1. Au3In2GaSb2 in Pmm2: r²SCAN theoretical band-gap energy 0.00 eV
2. In2SeS in P63mc: rVV10 theoretical band-gap energy 0.23 eV
3. WSiGe(010) surface in Pmmn, 12.0 Å slab: GGA-PBEsol γ_surf 2.23 J m-2
4. CuGaTe2 in R-3m, (11-20) surface, 8.1 Å film: r²SCAN theoretical band-gap energy 0.00 eV [measured: bulk CuGaTe2 (chalcopyrite, I-42d): band gap 1.18 eV]
5. Fe in Fm-3m, (001) surface, 6.8 Å film: GGA-PBE (remark: doubtful) workfunction 4.91 eV [measured: Fe (bcc, Im-3m): work function 4.68 eV (single crystal, (001) face)]
6. CSi7 in Pm: rSCAN theoretical band-gap energy 0.00 eV
7. In2NP(11-20) surface in P3m1, 5.7 Å slab: GGA-PBEsol electron affinity χ 4.62 eV
8. ordered Sb2Se1.5S1.5 in P2/m, 2D sheet, 1-layer: PBEsol+D3(BJ) (remark: doubtful: it includes the strain energy of another functional's geometry) E_form -0.21 eV/atom
9. InGaSbAs in P3m1, (11-20) surface, 4.4 Å film: GGA-PBE electron affinity χ 3.64 eV
10. TaTi3Si4 in Pmmm: r²SCAN cell parameter a 3.577 Å, cell parameter along the b axis 4.397 Å, c 7.536 Å
11. Cs5RbCl6 in P-3m1: MACE-MPA-0 (machine-learned potential) K0 14 GPa
12. CdO(001) surface in Fm-3m, 14.1 Å slab: GGA-PBEsol γ_surf 0.68 J m-2 [measured: CdO (Fm-3m): mean surface energy 0.5 J/m² (rough surface enthalpy from heat of dissolution of powder, heat of solution calorimetry)]
13. ordered NiZnSb0.5As0.5 in P4mm, silicon substituting for arsenic, 1 out of 4: GGA-PBEsol electronic DOS in a window of about ±0.4 eV centered on the Fermi energy 0.402 states/eV per atom
14. FeN in I-4m2, (001) biaxial strain, ε∥ = +2.4%: DFT-LDA electronic DOS in a window of about ±0.4 eV centered on the Fermi energy 0.664 states/eV per atom
15. ScAlP2(11-20) surface in P3m1, 6.0 Å slab: GGA-PBEsol γ_surf 0.85 J m-2
16. BaCa2F6(010) surface in Immm, 11.7 Å slab: PBE+D3 ionization energy 7.01 eV